First-principles data

## Pd13As2 (P-1)
DFT (r2SCAN) results
Pd 4d PDOS at EF (states/eV/Pd atom): 0.54
As 4s PDOS at EF (states/eV/As atom): 0.11
As 4p PDOS at EF (states/eV/As atom): 0.34

## intermetallic LaY3 (Cmcm)
DFT (r2SCAN) results
La 5d PDOS at EF (states/eV/La atom): 0.91
La 4f PDOS at EF (states/eV/La atom): 0.11
Y 4d PDOS at EF (states/eV/Y atom): 0.89

## Sc8Al2Sn (C2/m)
DFT (r2SCAN) results
Sc 3d PDOS at EF (states/eV/Sc atom): 0.68
Al 3p PDOS at EF (states/eV/Al atom): 0.19
Sn 5s PDOS at EF (states/eV/Sn atom): 0.011
Sn 5p PDOS at EF (states/eV/Sn atom): 0.11

## cesium silver calcium chloride (Cs3AgCa2Cl9) (P-3m1)
r²SCAN+rVV10 results
Ag 4d PDOS at EF (states/eV/Ag atom): 2.94
Ca 3d PDOS at EF (states/eV/Ca atom): 0.11
Cl 3p PDOS at EF (states/eV/Cl atom): 0.51

## copper nickel telluride (CuNiTe2) (P-4m2)
r²SCAN+rVV10 results
Cu 3d PDOS at EF (states/eV/Cu atom): 0.25
Ni 3d PDOS at EF (states/eV/Ni atom): 1.07
Te 5s PDOS at EF (states/eV/Te atom): 0.016
Te 5p PDOS at EF (states/eV/Te atom): 0.68

## V6RuIr5 (Cmmm)
DFT (r2SCAN) results
V 3d PDOS at EF (states/eV/V atom): 1.27
Ru 4d PDOS at EF (states/eV/Ru atom): 0.63
Ir 5d PDOS at EF (states/eV/Ir atom): 0.47

## zinc vanadium telluride (ZnV2Te4) (I41/amd)
r²SCAN+rVV10 results
Zn 3d PDOS at EF (states/eV/Zn atom): 0.003
V 3d PDOS at EF (states/eV/V atom): 0.30
Te 5s PDOS at EF (states/eV/Te atom): 0.002
Te 5p PDOS at EF (states/eV/Te atom): 0.11

## intermetallic Sc4Ni3Ir (Pmmm)
DFT (r2SCAN) results
Sc 3d PDOS at EF (states/eV/Sc atom): 0.44
Ni 3d PDOS at EF (states/eV/Ni atom): 0.50
Ir 5d PDOS at EF (states/eV/Ir atom): 0.20

## barium copper fluoride (Ba4Cu6F19) (I23)
r²SCAN+U results
Ba 5d PDOS at EF (states/eV/Ba atom): 0.013
Cu 3d PDOS at EF (states/eV/Cu atom): 0.96
F 2p PDOS at EF (states/eV/F atom): 0.050

## intermetallic Sr2Pd2Sn (C2/c)
DFT (r2SCAN) results
Sr 4d PDOS at EF (states/eV/Sr atom): 0.51
Pd 4d PDOS at EF (states/eV/Pd atom): 0.34
Sn 5s PDOS at EF (states/eV/Sn atom): 0.035
Sn 5p PDOS at EF (states/eV/Sn atom): 1.00

## MnNiAu (Imm2)
DFT (r2SCAN) results
Mn 3d PDOS at EF (states/eV/Mn atom): 0.21
Ni 3d PDOS at EF (states/eV/Ni atom): 0.36
Au 5d PDOS at EF (states/eV/Au atom): 0.053

## bismuth scandium tungsten oxide (BiSc2WO8) (Cmmm)
DFT (r2SCAN) results
Bi 6s PDOS at EF (states/eV/Bi atom): 0.35
Bi 6p PDOS at EF (states/eV/Bi atom): 0.018
Sc 3d PDOS at EF (states/eV/Sc atom): 0.038
W 5d PDOS at EF (states/eV/W atom): 0.18
O 2p PDOS at EF (states/eV/O atom): 0.12